{"compound": "Co23B6", "space_group": "Fm-3m", "system": "neutral C interstitial, 29-atom cell, Co-rich", "method": "vdW-DF-cx", "remark": "doubtful: it includes the strain energy of another functional's geometry", "E_f [eV]": 0.59}